When an intralayer Ti interstitial in free-standing monolayer TiS3 is calculated with r2SCAN+rVV10 (remark: a carrier spreads over the cell; the same atoms are lower as another defect; such values missed their lab check), the transition level ε(1+/0) measured from the VBM is 0.34 eV, the transition level ε(1+/0) measured down from the CBM is 0.18 eV and the ε(+1/0) − E_vac is -5.25 eV.

We ran r2SCAN+rVV10//rev-vdW-DF2 on the reaction Cu(hfac)2* → Cu(hfac)* + hfac* on Al/Cu-terminated θ-CuAl2(101) (hfac: hexafluoroacetylacetonate) (remark: the same calculation in rev-vdW-DF2 missed its lab check; a bond is so stretched that an adsorbate may be little more than its pieces; the program warned about an electronic state; it probably has a faster way to split; no saddle was found on the path; further bonds break past the saddle) and found that its activation energy along the proposed path, from the adsorbed reactant is 0.03 eV.

We ran DD-r2SCAN on Ta on Hf's site in HfZrO4 (Pc) (net spin 0 μB at charge +1 and 1 μB at charge 0) (remark: such values missed their lab check) and found that its relaxation energy in charge state +1, from the equilibrium geometry of charge state 0 is 0.98 eV, its HR factor, q = +1, starting at the q = 0 geometry is 18, its effective phonon energy ħΩ in charge state +1, along the +1/0 configuration coordinate is 49 meV, its relaxation energy in charge state 0, from the equilibrium geometry of charge state +1 is 0.91 eV, its HR factor, q = 0, starting at the q = +1 geometry is 17 and its effective phonon energy ħΩ in charge state 0, along the +1/0 configuration coordinate is 47 meV.

We ran DFT-HSE06 on Zr on La's site next to a vacancy of La in hexagonal La2O3 (P-3m1) (in its lowest form at each charge) (remark: the supercell may bias an open shell's anisotropy; not checked against measurements) and found that its minimum eigenvalue of the elastic dipole tensor P(q = -3), electron chemical potential at the VBM (positive for a defect that expands the host) is 1.9 eV, its middle principal elastic dipole moment at charge -3, Fermi level at VBM (sign convention: positive expands the crystal) is 8.8 eV and its largest principal value of the elastic dipole tensor in charge state -3 with the Fermi level at the VBM (positive for lattice expansion) is 9.8 eV.

We ran PBEsol ΔSCF on r2SCAN+rVV10 geometries on a surface Ti atom (bonded to 5 N, and to F of the adsorbate; 0.1 Å below the adsorbate-free surface's top heavy atom) beside intact adsorbed CH3F on bare TiN(100) (coverage 0.86 per nm²) (remark: its lab check passed, but had no case like this; its calibration, in a metal, may not carry over) and found that its binding energy of the Ti 2p3/2 photoemission line (zero at the Fermi level, calibrated using one measured line) is 454.87 eV.

We ran harmonic transition-state theory on optB88-vdW//rev-vdW-DF2 on the step c-[CH2CH2CHCHCH](ad) → CpH(ad) + H(ad) on the (100) facet of Rh (remark: the same calculation in rev-vdW-DF2 missed its lab check on barriers) and found that its log10 k_fwd (s⁻¹) at 200 °C is 10.2, its log10 k_fwd (s⁻¹) at 300 °C is 10.6, its log10 k_fwd (s⁻¹) at 400 °C is 10.9 and its log10(k_rev/s⁻¹) at 300 °C, per site at unit coverages is 5.8.

When an O atom (bonded to 2 In and 1 Zn; 3.76 Å from the defect) at interstitial H (charge -1; as a hydroxyl; nearest metals In at 2.3 Å, Zn at 2.5 Å, In at 2.5 Å, In at 2.7 Å and Zn at 3.0 Å) in amorphous In-Ga-Zn-O (In:Ga:Zn = 5:1:3) is calculated with HSE06 on r2SCAN geometries (remark: such values missed their lab check; a learned potential made the glass; metals trap two of the electrons, and in HSE06 such forms are almost never as stable as charge +1; includes a lasting rearrangement of the glass), the ¹⁷O quadrupole coupling C_Q (eQV_zz/h) is 4.26 MHz.

When interstitial Ru in Al8SbAs7 (F-43m) (an ordered alloy, with the pure elements as reservoirs) is calculated with DFT-HSE06 (remark: a lower state may be missing; a hybrid suits this metal reservoir poorly; not checked against measurements), the defect formation energy with E_F halfway between the VBM and CBM is 1.64 eV, the most stable charge state with the Fermi level at midgap is 0.00 e, the formation energy (charge +2, Fermi level at VBM) is 0.52 eV, the formation energy (charge +1, Fermi level at VBM) is 0.83 eV and the formation energy (charge 0, Fermi level at VBM) is 1.64 eV.

When an O atom (bonded to 1 In, 1 Ga and 1 Zn; 2.35 Å from the defect) at interstitial H (charge -1; as a hydroxyl; nearest metals Zn at 2.4 Å, In at 2.7 Å, In at 2.8 Å, In at 2.8 Å and Ga at 3.4 Å) in amorphous In-Ga-Zn-O (In:Ga:Zn = 4:2:3) is calculated with LAK on r2SCAN geometries (remark: such values missed their lab check; a learned potential made the glass; it may ionize in a larger cell; metals trap two of the electrons, and in HSE06 such forms are almost never as stable as charge +1; includes a lasting rearrangement of the glass), the ¹⁷O quadrupole coupling C_Q (eQV_zz/h) is 4.09 MHz.

When interstitial Fe in W (Pm-3n) is calculated with DFT-r2SCAN, the net Bader charge of iron is -0.74 e, the μ(Fe) is 0.77 μB, the relaxation volume is 15.0 Å^3 and the nearest Fe–W separation is 2.20 angstrom.

We ran DFT-HSE06 on a pair made of substitutional N on the C site and a C vacancy (N_C–V_C) in 4H-SiC (h and k C sites, moment 0 μB for q = +1 and 1 μB for q = 0, metastable structure for q = 0) (remark: such values missed their lab check) and found that its 0 K emission peak width (FWHM) for capture of a VBM hole by the 0 charge state is 0.38 eV.

When Ta diffusing interstitially in m-ZrO2 (path: the lowest for long-range travel along one line, charge +2) is calculated with DFT-HSE06 (remark: a rival form or path lies close; the supercell may bias an open shell's anisotropy; not checked against measurements), the ΔP_min, lowest principal value of the transition-state elastic dipole tensor less the orientational average of the ground-state one (P > 0 for expansion) is -10.3 eV, the middle principal value of the elastic dipole difference between the transition state and the orientational average of the ground state, positive for expansion is 4.6 eV and the ΔP_max, largest principal elastic dipole of the transition state after subtracting the orientation-averaged ground-state dipole (positive for dilatation of the crystal) is 16.9 eV.

We ran r2SCAN+rVV10 on tetragonal (P42/nmc) ZrO2 with Mg on 6.25% of the cation sites and W on 6.25% of the cation sites (stress-free, one quasi-random Zr28Mg2W2O64 cell) (remark: the tetragonal cell is distorted, and is tetragonal only on average) and found that its V per cation is 33.79 Å^3.

We ran optB88-vdW//rev-vdW-DF2 on the reaction SiCl4* → SiCl3* + Cl* on Si/Ti-terminated Ti5Si3(0001) (remark: not checked against measurements; the program warned about an electronic state) and found that its reaction energy relative to isolated adsorbed species, without coadsorbate interactions is -2.39 eV.

We ran HSE06-D3(BJ)//r2SCAN+rVV10 with a ωB97M-V cluster correction on the etch step Cl2(g) → Cl (on the site's neighbour Si) + Cl (on the site's own Si), with the surface's Si-Si parted (the first reaction of Cl2 near the Si-Si back bond of (*Si)(*SiH)2SiH) on slab of Si(110) whose top-layer atoms are each capped with one H (periodic slab with a lateral area of 1.25 nm²) (remark: not checked against measurements) and found that its adsorption energy E_ads before reaction (negative = exothermic) is -0.14 eV and its energy change on forming the product from the separated reactants is -2.72 eV.

When an O atom (bonded to 2 In and 1 Ga at 1.81 to 2.13 Å) in amorphous In-Ga-Zn oxide (In:Ga:Zn = 2:3:1) (defect-free, quenched sample 6) is calculated with HSE06 on r2SCAN geometries (remark: such values missed their lab check; a learned potential made the glass), the ¹⁷O quadrupole coupling C_Q (eQV_zz/h) is 5.52 MHz.

When the recoil ejection of Cl from the surface of (100) surface of aluminum, initially bare, with 0.8 chlorine atoms added per square nanometer (Cl recoil perpendicular to and away from the surface, outermost site, 2 Cl–Al surface bonds, cell area 1.27 nm², 0 K) is calculated with PBEsol on r2SCAN geometries (remark: the same calculation in r2SCAN missed its lab check on differences between elements' cohesive energies), the energy required to fully detach neutral Cl without re-optimisation of any atomic positions is 3.69 eV.

When RuF5 adsorbed on Ru/Si-terminated CsCl-type RuSi(110) precovered with 10.3 F per nm² (0.97 nm² cell) is calculated with RPBE//rev-vdW-DF2 (remark: the same calculation in rev-vdW-DF2 missed its lab check on clean surfaces; the surface itself rearranges; the layer rearranges into a lower form than its reference; an adsorbed state may be short-lived; the layer has a lower arrangement that the search missed; the search may have missed a lower arrangement of the layer; may include a further rebuilding of the surface; the layer is metastable), the E_ads (negative if bound) is -1.78 eV.

We ran r2SCAN on HSE06 geometries on a pair made of substitutional S on the P site and a Ga vacancy (S_P–V_Ga) in GaP (charge 0, spin 1, about C3v symmetry, nucleus: P with 3 Ga at 2.34 to 2.36 Å, with the most spin, mean of 3 alike) (remark: the isotropic part lacks core polarization) and found that its isotropic ³¹P hyperfine coupling constant is 255 MHz and its ³¹P anisotropic hyperfine coupling constant b (A∥ = a + 2b) is 70.5 MHz.

We ran HSE06 ΔSCF on r2SCAN+rVV10 geometries on a C atom (bonded to H and 2 O) of intact adsorbed HCOOH on (001)-oriented monoclinic HfO2 after surface hydroxylation (7.6 × 10¹⁴ OH/cm² in bridging sites) (surface coverage 0.95 nm⁻²) (remark: its lab check passed, but had no case like this; at best metastable, as a reacted form is lower; less sure, as electrons probably drifted into a level that the hole pulls down) and found that its C 1s binding energy (referenced to the vacuum level of the adsorbate-free surface, calibrated to one measured line) is 294.94 eV.

When a surface Ir atom (bonded to 9 Ir, and to O of the adsorbate; 0.1 Å above the adsorbate-free surface's top heavy atom) beside intact adsorbed SiMe3(OH) on bare Ir(111) (coverage 0.98 per nm²) is calculated with RPBE ΔSCF on r2SCAN+rVV10 geometries (remark: its lab check passed, but had no case like this), the binding energy of the Ir 4f7/2 photoemission line (zero at the Fermi level, calibrated using one measured line) is 60.63 eV and the ΔBE(Ir 4f7/2) vs. the substrate peak is -0.18 eV.

When the aqueous cleavage of the Si-N bond of SiF3-NHSiH3 (a cluster model of silicon nitride) by HF2⁻ with NH4⁺ (3 further explicit waters, etchant at 1 mol/L, its parts already together, associative path) is calculated with LC-ωPBE-D3(BJ)/SMD//B3LYP-D4 (remark: this method missed its lab check), the G_rel of the 4th intermediate (adduct, 25 °C, separated reactants as reference) is -53.0 kJ mol⁻¹ and the Gibbs free energy at 25 °C of the fifth transition structure (breaking Si–N bond) referenced to the infinitely separated reactants is -17.1 kJ mol⁻¹.

We ran binary-encounter-Bethe (BEB) theory on Hartree-Fock orbitals with an ωB97M-V threshold on gaseous Rh(O)H (name: hydridooxorhodium) (remark: not checked against measurements) and found that its 10 eV total electron ionisation (EI) cross-section is 0.0483 Å² and its 12 eV total electron ionisation (EI) cross-section is 0.291 Å².

When polar orthorhombic (Pca21) Hf0.5Zr0.5O2 with La on 3.12% of the cation sites and H on 1.56% of the anion sites (stress-free, one quasi-random Zr16Hf15LaO63H cell, single domain, axis 1 the long one and 3 along the polarization as counted from fluorite) is calculated with r2SCAN+rVV10 (remark: not checked against measurements), the stiffness coefficient C44 is 91 GPa, the stiffness coefficient C55 is 90 GPa and the stiffness coefficient C66 is 127 GPa.

We ran DFT-PBEsol on Ta randomly substituted for Sc in Al3Sc (Pm-3m, No. 221) (12.0 defects per 100 lattice sites, i.e. 48% of the Sc sublattice) and found that its r.m.s. atomic displacement √⟨u²⟩ relative to the lattice sites is 0.04 angstrom and its largest principal strain against the equal-volume perfect lattice in any cell, good to 2 points is 0.2 %.

We ran LAK on r2SCAN geometries on a hydroxyl's H at interstitial H (charge -1; with two electrons trapped on metals) in amorphous Ga2O3 (a-Ga2O3) (remark: such values missed their lab check, which had only other elements; a learned potential made the glass; some sites may ionize in a larger cell; most sites include a lasting rearrangement of the glass) and found that its ²H quadrupole coupling e²qQ/h (C_Q), average magnitude over 34 sites is 0.234 MHz, its minimum magnitude of the ²H quadrupolar coupling constant C_Q over 34 sites is 0.112 MHz, its max abs(C_Q) for ²H over 34 sites is 0.308 MHz, its 1σ spread in the magnitude of C_Q(²H) across 34 sites is 0.050 MHz, its average absolute quadrupolar coupling constant C_Q of H-2, 29 sites with its O bonded to 2 Ga is 0.234 MHz and its average absolute quadrupolar coupling constant C_Q of H-2, 3 sites with its O bonded to 3 Ga is 0.212 MHz.

When the band of the O-C stretch of CH3 bonded to O (mixed with the bend of OH bonded to Hf and Si; the lower in wavenumber of 2 such; one mode per cell) at the reacting site after the step O-Hf(OMe)3* + H2S → O-Hf(OMe)2(SH)* + MeOH (earlier: Hf(OMe)4 monomer binds at O-H and loses OMe as MeOH) on α-cristobalite SiO2(101) with 4.9 single silanols per nm² (1.6 nm² cell) is calculated with rev-vdW-DF2 (remark: such values missed their lab check in r2SCAN+rVV10; the product may have lower forms), the harmonic frequency ω is 1071 cm-1.

We ran DFT-r2SCAN on the F-43m AlAs host with sulfur incorporated at 1.56% of the arsenic lattice positions (3.4×10²⁰ cm⁻³) (periodic neutral impurities, r2SCAN lattice of the undoped host, spin-orbit coupling neglected) (remark: not checked against measurements) and found that its E_F − E_CBM is 0.215 eV.

We ran r2SCAN ΔSCF on a pair made of substitutional Mg on the Ga site and substitutional Si on the Ga site (Mg_Ga–Si_Ga) in GaN (charge 0, atom: Mg with 4 N at 2.02 to 2.09 Å, part of the defect) (remark: such values missed their lab check, which had only other elements; the frozen core may make Mg's shifts 10 to 20% too large) and found that its Mg 2p core-level binding energy shift relative to substitutional Mg on the Ga site in charge state -1 is 0.59 eV, its Mg 2p BE shift due to initial-state effects, relative to the Mg-on-Ga defect at q = -1 is 0.57 eV and its Mg 2p XPS shift due to final-state effects (referenced to magnesium substituting for gallium in the -1 charge state) is 0.02 eV.

We ran HISS on a V_Si + 3H complex near the amorphous SiO2/amorphous InGaZnO4 interface (within non-crystalline SiO2, 1.8 Å from interface no. 1) (remark: one site in one model; a metastable level in HSE06; includes a wider rearrangement of the stack; an unsure charge correction; the same calculation in HSE06 missed its lab check) and found that its 0/-1 CTL referenced to the VBM of amorphous InGaZnO4 is 2.00 eV.

When a free-standing rutile (P42/mnm) TiO2(110) slab with 6 cation layers (2×1 cell, bare, doped with 2 N for O and 1 O vacancy per 38 Å² cell, dopants in the outermost cation layer) is calculated with PBEsol on r2SCAN+rVV10 geometries (remark: the same calculation in r2SCAN+rVV10 missed its lab check), the segregation energy relative to dopants at the film center (negative when segregation is favored) is -0.389 eV per N.

We ran DFT-r2SCAN on substitutional Pd on the Ti site (Pd_Ti) in Pb2ZrTiO6 (R3m, No. 160) and found that its shortest Pd–O separation, defect charge 0 is 2.00 angstrom, its off-center displacement of Pd (charge state 0) is 0.13 angstrom, its shortest Pd–O separation, defect charge -1 is 2.03 angstrom, its off-center displacement of Pd (charge state -1) is 0.11 angstrom, its shortest Pd–O separation, defect charge -2 is 2.17 angstrom and its off-center displacement of Pd (charge state -2) is 0.07 angstrom.